| Crystal | Space group | System | Theory | Result |
|---|---|---|---|---|
| hexagonal ZrVS4 | P-6m2 | -0.5% biaxial strain in the (0001) plane | r2SCAN | DOS near EF (about ±0.2 eV) 0.156 states/eV per atom; spin polarisation of the electronic states near the Fermi level 23.42 %; largest local magnetic moment (spin contribution) 1.020 Bohr magnetons |
| monoclinic Ti3Ni3Al2 | Pm | +2% uniaxial strain along [001], other dimensions held | WC | DOS near EF (about ±0.2 eV) 0.890 states/eV per atom |
| hexagonal TaWS4 | P-6m2 | +0.8% uniaxial strain along [11-20] | PBE+D3(BJ) | DOS near EF (about ±0.2 eV) 0.388 states/eV per atom; elastic strain energy 0.677 meV per atom; axial stress under uniaxial loading (tensile positive) 1.638 GPa |
| rock-salt HfC | Fm-3m | - | TPSS | DOS near EF (about ±0.2 eV) 0.141 states/eV per atom |
| orthorhombic Fe2CoNi | Pmmm | - | LDA | DOS near EF (about ±0.2 eV) 1.512 states/eV per atom; mean Fermi speed 2.164 10⁵ m/s; spin polarisation of the electronic states near the Fermi level 12.08 %; largest local magnetic moment (spin contribution) 2.151 Bohr magnetons |
| AgCu2Ge | F-43m | at 6 GPa | MS2 | DOS near EF (about ±0.2 eV) 0.217 states/eV per atom; mean Fermi speed 10.65 10⁵ m/s |
| HfZrN2 | Pmmn | +2% biaxial strain in the (001) plane, other dimensions held | SCAN | DOS near EF (about ±0.2 eV) 0.273 states/eV per atom |
| HfTa2O6 | I4/mmm | - | LDA | DOS near EF (about ±0.2 eV) 0.966 states/eV per atom |
| orthorhombic KTiOSe | Pmm2 | +1.5% biaxial strain in the (100) plane, other dimensions held | PBEsol | DOS near EF (about ±0.2 eV) 0.542 states/eV per atom; mean Fermi speed 1.964 10⁵ m/s; spin polarisation of the electronic states near the Fermi level 96.59 %; largest local magnetic moment (spin contribution) 0.573 Bohr magnetons; average of the two in-plane principal stresses (tension taken as positive) 1.494 GPa |
| TaWS3Se | P3m1 | +0.5% biaxial strain in the (0001) plane | PBE | DOS near EF (about ±0.2 eV) 0.407 states/eV per atom |
| cubic TiW | Pm-3m | - | PBE | DOS near EF (about ±0.2 eV) 1.687 states/eV per atom; mean Fermi speed 4.422 10⁵ m/s |
| monoclinic GeSiCSn | Cm | +1.5% biaxial strain in the (001) plane | LDA | DOS near EF (about ±0.2 eV) 0.274 states/eV per atom |
| tetragonal Sc6AlB2Sb | P4/mmm | - | PBEsol | DOS near EF (about ±0.2 eV) 0.344 states/eV per atom |
| orthorhombic FeZn3C4 | Immm | at 8 GPa | PBEsol | DOS near EF (about ±0.2 eV) 0.284 states/eV per atom |
| Ni6BSi2 | P-62m | +0.8% biaxial strain in the (10-10) plane | PBE | DOS near EF (about ±0.2 eV) 0.458 states/eV per atom; elastic strain energy 1.102 meV per atom; average of the two in-plane principal stresses (tension taken as positive) 2.131 GPa |
| germanium (Ge) | - | 2D sheet | PBEsol | DOS near EF (about ±0.2 eV) 0.124 states/eV per atom |